First-principles data

formula & symmetry & system & functional & remark & surface energy [J/m²] \\
\hline
B2 CuPd & - & (110) surface & r2SCAN & - & 1.64 \\
Cd$_{16}$PdTe$_{16}$ & R3m, rhombohedral & (11$\bar{2}$0) surface & r2SCAN & perhaps lowered by a distortion & 0.42 \\
BaCuSi & Pnma & (102) surface & r2SCAN & - & 0.72 \\
AcB$_6$C$_3$La$_2$Ni$_6$ & I4/mmm, tetragonal & (118) surface, without spin polarization & r2SCAN & - & 1.39 \\
CoZn$_3$ & I4/mmm, tetragonal & (101) surface & r²SCAN+rVV10 & - & 1.70 \\
Y$_2$GeO$_5$ (yttrium oxyorthogermanate) & C2/c, monoclinic & (023) surface & r2SCAN & - & 1.23 \\
CoTaTi & I4mm, tetragonal & (107) surface & PBEsol & - & 2.67 \\
CoCuIn$_2$Sn$_4$ & C2/m, monoclinic & (021) surface, without spin polarization & r2SCAN & perhaps lowered by a distortion & 0.57 \\
Ba$_4$Bi$_4$Hf & P$\bar{4}$3n, cubic & (100) surface & r²SCAN+rVV10 & may be polar & 0.56 \\
NbO(PO$_4$) (niobium oxyphosphate) & Pna2$_1$, orthorhombic & (210) surface & r2SCAN & - & 1.20 \\
B3 beryllium sulfide & - & (110) surface & r2SCAN & - & 0.70 \\
Co$_3$FeGe$_2$Ti$_2$ & Pn$\bar{3}$m, cubic & (111) surface & r2SCAN & - & 2.34 \\
Ti$_2$W & P$\bar{3}$m1, trigonal & (20$\bar{2}$1) surface & r2SCAN & - & 2.35 \\
Al$_2$Fe$_2$Rh & I4/mmm, tetragonal & (110) surface & r2SCAN & - & 2.04 \\
ArXe35 & P-6m2 & (21-31) surface & r²SCAN+rVV10 & - & 0.07 \\
ordered AlAs$_{0.2}$P$_{0.8}$ & Cmc2$_1$, orthorhombic & (100) surface & r2SCAN & - & 0.88 \\
Ag$_8$Cd$_2$GdNaS$_8$Se$_8$Sn$_4$ & C2, monoclinic & (001) surface & r²SCAN+rVV10 & - & 0.44 \\
In2SbAs & P212121 & (102) surface & r²SCAN+rVV10 & - & 0.49 \\
NaTaS2 & P63/mmc & (0001) surface & r2SCAN & - & 0.72 \\
BaCuScSe3 & Cmcm & (011) surface & r2SCAN & - & 0.48 \\
CaCoGa$_5$ & P4/mmm, tetragonal & (001) surface, without spin polarization & r2SCAN & - & 0.82 \\
ScTe2 & P-3m1 & (0001) surface & r²SCAN+D4 & - & 0.17 \\
FeAl & P4/mmm & (110) surface & r2SCAN & - & 1.80 \\
ThGeO$_4$ (thorium germanate) & I4$_1$/a, tetragonal & (112) surface & r2SCAN & - & 1.20 \\
tetragonal TlInSe2 & I4/mcm & (110) surface & r²SCAN+rVV10 & - & 0.31 \\
CsHf$_2$Te$_3$ & P$\bar{6}$m2, hexagonal & (0001) surface & r2SCAN & - & 0.29 \\
Ba$_3$Si$_4$Te & Pnma, orthorhombic & (121) surface & r2SCAN & - & 0.40 \\
Mo$_{13}$PdS$_{26}$ & P$\bar{1}$, triclinic & (0001) surface & r²SCAN+rVV10 & - & 0.19 \\
C$_2$NTa$_3$ & P6$_3$/mmc, hexagonal & (20$\bar{2}$1) surface & r2SCAN & - & 2.71 \\
NbS$_4$Tl$_3$ & I$\bar{4}$3m, cubic & (100) surface & r²SCAN+rVV10 & - & 0.31 \\
Be$_4$HgTe$_5$ & P$\bar{4}$m2, tetragonal & (001) surface & r²SCAN+rVV10 & may be polar & 0.96 \\
As$_2$LaLi$_3$ & P$\bar{3}$m1, trigonal & (01$\bar{1}$3) surface & r2SCAN & - & 0.72 \\